Simulation summary

With r²SCAN, we obtain for BaCu2(AsO4)2 (P21/c) an rms displacement of As along the a axis at 298 K of 0.078 Å, a b-axis RMS displacement of As at 298 K of 0.080 Å, a r.m.s. amplitude of thermal vibration of As along the c-axis at T = 298 K of 0.075 Å, an rms displacement of O along the a axis at 298 K of 0.113 Å, a b-axis RMS displacement of O at 298 K of 0.118 Å and a r.m.s. amplitude of thermal vibration of O along the c-axis at T = 298 K of 0.093 Å.
With r²SCAN, we obtain for Hf2N2Se (P6_3/mmc) a r.m.s. amplitude of thermal vibration of Hf along the c-axis at T = 298 K of 0.059 Å, a root-mean-square displacement of hafnium perpendicular to the c axis at 298 K of 0.057 Å, a r.m.s. amplitude of thermal vibration of N along the c-axis at T = 298 K of 0.066 Å, a root-mean-square displacement of nitrogen perpendicular to the c axis at 298 K of 0.068 Å, a r.m.s. amplitude of thermal vibration of Se along the c-axis at T = 298 K of 0.066 Å and a root-mean-square displacement of selenium perpendicular to the c axis at 298 K of 0.067 Å.
With r²SCAN, we obtain for SrSbAsO6 (P312) a r.m.s. amplitude of thermal vibration of Sr along the c-axis at T = 298 K of 0.073 Å, a root-mean-square displacement of strontium perpendicular to the c axis at 298 K of 0.090 Å, a r.m.s. amplitude of thermal vibration of Sb along the c-axis at T = 298 K of 0.076 Å, a root-mean-square displacement of antimony perpendicular to the c axis at 298 K of 0.058 Å, a r.m.s. amplitude of thermal vibration of As along the c-axis at T = 298 K of 0.076 Å and a root-mean-square displacement of arsenic perpendicular to the c axis at 298 K of 0.060 Å.
With r²SCAN, we obtain for Ir2CaBa7O12 (R32) a r.m.s. amplitude of thermal vibration of O along the c-axis at T = 298 K of 0.087 Å and a root-mean-square displacement of oxygen perpendicular to the c axis at 298 K of 0.094 Å.
With r2SCAN+U, we obtain for Cr2VMoO6 (R3) a r.m.s. amplitude of thermal vibration of O along the c-axis at T = 298 K of 0.070 Å and a root-mean-square displacement of oxygen perpendicular to the c axis at 298 K of 0.066 Å.
With r2SCAN+U, we obtain for VCoO3 (P-1) an rms displacement of Co along the a axis at 298 K of 0.066 Å, a b-axis RMS displacement of Co at 298 K of 0.069 Å, a r.m.s. amplitude of thermal vibration of Co along the c-axis at T = 298 K of 0.072 Å, an rms displacement of V along the a axis at 298 K of 0.061 Å, a b-axis RMS displacement of V at 298 K of 0.061 Å and a r.m.s. amplitude of thermal vibration of V along the c-axis at T = 298 K of 0.064 Å.
Calculations on Ba3P4O13 (P-1) with r²SCAN yield an rms displacement of O along the a axis at 298 K of 0.126 Å, a b-axis RMS displacement of O at 298 K of 0.117 Å and a r.m.s. amplitude of thermal vibration of O along the c-axis at T = 298 K of 0.128 Å.
Calculations on AlLa3O6 (Cmc2_1) with r²SCAN yield an rms displacement of La along the a axis at 298 K of 0.073 Å, a b-axis RMS displacement of La at 298 K of 0.075 Å, a r.m.s. amplitude of thermal vibration of La along the c-axis at T = 298 K of 0.071 Å, an rms displacement of Al along the a axis at 298 K of 0.077 Å, a b-axis RMS displacement of Al at 298 K of 0.071 Å and a r.m.s. amplitude of thermal vibration of Al along the c-axis at T = 298 K of 0.063 Å.
With r²SCAN, we obtain for AlInZnS4 (I-4) a r.m.s. amplitude of thermal vibration of Zn along the c-axis at T = 298 K of 0.116 Å, a root-mean-square displacement of zinc perpendicular to the c axis at 298 K of 0.108 Å, a r.m.s. amplitude of thermal vibration of In along the c-axis at T = 298 K of 0.111 Å, a root-mean-square displacement of indium perpendicular to the c axis at 298 K of 0.100 Å, a r.m.s. amplitude of thermal vibration of Al along the c-axis at T = 298 K of 0.092 Å and a root-mean-square displacement of aluminum perpendicular to the c axis at 298 K of 0.104 Å.
Calculations on PtCs2O2 (I4/mmm) with r2SCAN+rVV10 yield a r.m.s. amplitude of thermal vibration of Cs along the c-axis at T = 298 K of 0.140 Å, a root-mean-square displacement of cesium perpendicular to the c axis at 298 K of 0.148 Å, a r.m.s. amplitude of thermal vibration of Pt along the c-axis at T = 298 K of 0.129 Å, a root-mean-square displacement of platinum perpendicular to the c axis at 298 K of 0.130 Å, a r.m.s. amplitude of thermal vibration of O along the c-axis at T = 298 K of 0.133 Å and a root-mean-square displacement of oxygen perpendicular to the c axis at 298 K of 0.177 Å.
With r²SCAN, we obtain for CdGeAsP (Cc) an rms displacement of Cd along the a axis at 298 K of 0.119 Å, a b-axis RMS displacement of Cd at 298 K of 0.118 Å, a r.m.s. amplitude of thermal vibration of Cd along the c-axis at T = 298 K of 0.125 Å, an rms displacement of Ge along the a axis at 298 K of 0.093 Å, a b-axis RMS displacement of Ge at 298 K of 0.092 Å and a r.m.s. amplitude of thermal vibration of Ge along the c-axis at T = 298 K of 0.090 Å.
Calculations on MnMg3O4 (Pmmm) with r2SCAN+U yield an rms displacement of Mg along the a axis at 298 K of 0.066 Å, a b-axis RMS displacement of Mg at 298 K of 0.068 Å, a r.m.s. amplitude of thermal vibration of Mg along the c-axis at T = 298 K of 0.066 Å, an rms displacement of Mn along the a axis at 298 K of 0.070 Å, a b-axis RMS displacement of Mn at 298 K of 0.061 Å and a r.m.s. amplitude of thermal vibration of Mn along the c-axis at T = 298 K of 0.066 Å.
Calculations on Zr5CuBi3 (P63/mcm) with r²SCAN yield a r.m.s. amplitude of thermal vibration of Zr along the c-axis at T = 298 K of 0.075 Å, a root-mean-square displacement of zirconium perpendicular to the c axis at 298 K of 0.076 Å, a r.m.s. amplitude of thermal vibration of Cu along the c-axis at T = 298 K of 0.109 Å, a root-mean-square displacement of copper perpendicular to the c axis at 298 K of 0.085 Å, a r.m.s. amplitude of thermal vibration of Bi along the c-axis at T = 298 K of 0.077 Å and a root-mean-square displacement of bismuth perpendicular to the c axis at 298 K of 0.072 Å.
Calculations on Nb3Ba5O3F20 (P6_3/m) with r²SCAN yield a r.m.s. amplitude of thermal vibration of F along the c-axis at T = 298 K of 0.121 Å and a root-mean-square displacement of fluorine perpendicular to the c axis at 298 K of 0.136 Å.
With r²SCAN, we obtain for LuNaP2S6 (P-1) an rms displacement of P along the a axis at 298 K of 0.109 Å, a b-axis RMS displacement of P at 298 K of 0.102 Å, a r.m.s. amplitude of thermal vibration of P along the c-axis at T = 298 K of 0.107 Å, an rms displacement of S along the a axis at 298 K of 0.133 Å, a b-axis RMS displacement of S at 298 K of 0.119 Å and a r.m.s. amplitude of thermal vibration of S along the c-axis at T = 298 K of 0.134 Å.
With r2SCAN+U, we obtain for alpha-manganese oxyhydroxide an rms displacement of Mn along the a axis at 298 K of 0.077 Å, a b-axis RMS displacement of Mn at 298 K of 0.059 Å, a r.m.s. amplitude of thermal vibration of Mn along the c-axis at T = 298 K of 0.070 Å, an rms displacement of O along the a axis at 298 K of 0.087 Å, a b-axis RMS displacement of O at 298 K of 0.073 Å and a r.m.s. amplitude of thermal vibration of O along the c-axis at T = 298 K of 0.076 Å.
With r²SCAN, we obtain for ReDy3O7 (C222_1) an rms displacement of O along the a axis at 298 K of 0.101 Å, a b-axis RMS displacement of O at 298 K of 0.083 Å and a r.m.s. amplitude of thermal vibration of O along the c-axis at T = 298 K of 0.077 Å.
With r²SCAN, we obtain for orthorhombic MgB12C2 an rms displacement of Mg along the a axis at 298 K of 0.103 Å, a b-axis RMS displacement of Mg at 298 K of 0.083 Å, a r.m.s. amplitude of thermal vibration of Mg along the c-axis at T = 298 K of 0.073 Å, an rms displacement of B along the a axis at 298 K of 0.054 Å, a b-axis RMS displacement of B at 298 K of 0.054 Å and a r.m.s. amplitude of thermal vibration of B along the c-axis at T = 298 K of 0.054 Å.
With r2SCAN+U, we obtain for ZnMnF4 (P21/c) an rms displacement of Zn along the a axis at 298 K of 0.087 Å, a b-axis RMS displacement of Zn at 298 K of 0.093 Å, a r.m.s. amplitude of thermal vibration of Zn along the c-axis at T = 298 K of 0.090 Å, an rms displacement of Mn along the a axis at 298 K of 0.097 Å, a b-axis RMS displacement of Mn at 298 K of 0.097 Å and a r.m.s. amplitude of thermal vibration of Mn along the c-axis at T = 298 K of 0.094 Å.
With r²SCAN, we obtain for RhBiO3 (R3c) a r.m.s. amplitude of thermal vibration of Bi along the c-axis at T = 298 K of 0.077 Å, a root-mean-square displacement of bismuth perpendicular to the c axis at 298 K of 0.074 Å, a r.m.s. amplitude of thermal vibration of Rh along the c-axis at T = 298 K of 0.061 Å, a root-mean-square displacement of rhodium perpendicular to the c axis at 298 K of 0.058 Å, a r.m.s. amplitude of thermal vibration of O along the c-axis at T = 298 K of 0.084 Å and a root-mean-square displacement of oxygen perpendicular to the c axis at 298 K of 0.079 Å.
Calculations on Y7GdO12 (I2_12_12_1) with r²SCAN yield an rms displacement of Gd along the a axis at 298 K of 0.062 Å, a b-axis RMS displacement of Gd at 298 K of 0.062 Å, a r.m.s. amplitude of thermal vibration of Gd along the c-axis at T = 298 K of 0.062 Å, an rms displacement of Y along the a axis at 298 K of 0.063 Å, a b-axis RMS displacement of Y at 298 K of 0.063 Å and a r.m.s. amplitude of thermal vibration of Y along the c-axis at T = 298 K of 0.063 Å.
Calculations on InMgSm (P-62m) with r²SCAN yield a r.m.s. amplitude of thermal vibration of Sm along the c-axis at T = 298 K of 0.087 Å, a root-mean-square displacement of samarium perpendicular to the c axis at 298 K of 0.094 Å, a r.m.s. amplitude of thermal vibration of Mg along the c-axis at T = 298 K of 0.108 Å, a root-mean-square displacement of magnesium perpendicular to the c axis at 298 K of 0.102 Å, a r.m.s. amplitude of thermal vibration of In along the c-axis at T = 298 K of 0.085 Å and a root-mean-square displacement of indium perpendicular to the c axis at 298 K of 0.095 Å.
Calculations on InBa2O3F (P4/nmm) with r²SCAN yield a r.m.s. amplitude of thermal vibration of Ba along the c-axis at T = 298 K of 0.081 Å, a root-mean-square displacement of barium perpendicular to the c axis at 298 K of 0.097 Å, a r.m.s. amplitude of thermal vibration of In along the c-axis at T = 298 K of 0.087 Å, a root-mean-square displacement of indium perpendicular to the c axis at 298 K of 0.067 Å, a r.m.s. amplitude of thermal vibration of O along the c-axis at T = 298 K of 0.123 Å and a root-mean-square displacement of oxygen perpendicular to the c axis at 298 K of 0.111 Å.
Calculations on collinsite (Ca2Mg(PO4)2·2H2O) with r²SCAN yield an rms displacement of H along the a axis at 298 K of 0.151 Å, a b-axis RMS displacement of H at 298 K of 0.149 Å, a r.m.s. amplitude of thermal vibration of H along the c-axis at T = 298 K of 0.135 Å, an rms displacement of P along the a axis at 298 K of 0.067 Å, a b-axis RMS displacement of P at 298 K of 0.067 Å and a r.m.s. amplitude of thermal vibration of P along the c-axis at T = 298 K of 0.069 Å.
Calculations on h-lithium manganese borate with r2SCAN+U yield a r.m.s. amplitude of thermal vibration of O along the c-axis at T = 298 K of 0.113 Å and a root-mean-square displacement of oxygen perpendicular to the c axis at 298 K of 0.083 Å.
With r2SCAN+rVV10, we obtain for SiAsSe (Pnna) an rms displacement of Se along the a axis at 298 K of 0.126 Å, a b-axis RMS displacement of Se at 298 K of 0.122 Å and a r.m.s. amplitude of thermal vibration of Se along the c-axis at T = 298 K of 0.120 Å.
Calculations on molybdenite (molybdenum disulphide) (P6_3/mmc) with r2SCAN+rVV10 yield a r.m.s. amplitude of thermal vibration of Mo along the c-axis at T = 298 K of 0.076 Å, a root-mean-square displacement of molybdenum perpendicular to the c axis at 298 K of 0.057 Å, a r.m.s. amplitude of thermal vibration of S along the c-axis at T = 298 K of 0.080 Å and a root-mean-square displacement of sulfur perpendicular to the c axis at 298 K of 0.072 Å.
Calculations on Ti7Sr2O16 (R-3) with r²SCAN yield a r.m.s. amplitude of thermal vibration of Sr along the c-axis at T = 298 K of 0.064 Å, a root-mean-square displacement of strontium perpendicular to the c axis at 298 K of 0.068 Å, a r.m.s. amplitude of thermal vibration of Ti along the c-axis at T = 298 K of 0.069 Å, a root-mean-square displacement of titanium perpendicular to the c axis at 298 K of 0.070 Å, a r.m.s. amplitude of thermal vibration of O along the c-axis at T = 298 K of 0.070 Å and a root-mean-square displacement of oxygen perpendicular to the c axis at 298 K of 0.074 Å.
With r²SCAN, we obtain for AlBaGeH (P3m1) a r.m.s. amplitude of thermal vibration of H along the c-axis at T = 298 K of 0.139 Å and a root-mean-square displacement of hydrogen perpendicular to the c axis at 298 K of 0.155 Å.
Calculations on AgSb5O13 (Cmcm) with r²SCAN yield an rms displacement of Ag along the a axis at 298 K of 0.229 Å, a b-axis RMS displacement of Ag at 298 K of 0.143 Å, a r.m.s. amplitude of thermal vibration of Ag along the c-axis at T = 298 K of 0.109 Å, an rms displacement of Sb along the a axis at 298 K of 0.057 Å, a b-axis RMS displacement of Sb at 298 K of 0.057 Å and a r.m.s. amplitude of thermal vibration of Sb along the c-axis at T = 298 K of 0.059 Å.
Calculations on Y15LuO24 (C2) with r²SCAN yield an rms displacement of O along the a axis at 298 K of 0.075 Å, a b-axis RMS displacement of O at 298 K of 0.075 Å and a r.m.s. amplitude of thermal vibration of O along the c-axis at T = 298 K of 0.075 Å.
Calculations on Mn3Ba4O10 (Cmce) with r2SCAN+U yield an rms displacement of Ba along the a axis at 298 K of 0.077 Å, a b-axis RMS displacement of Ba at 298 K of 0.075 Å, a r.m.s. amplitude of thermal vibration of Ba along the c-axis at T = 298 K of 0.094 Å, an rms displacement of Mn along the a axis at 298 K of 0.060 Å, a b-axis RMS displacement of Mn at 298 K of 0.064 Å and a r.m.s. amplitude of thermal vibration of Mn along the c-axis at T = 298 K of 0.061 Å.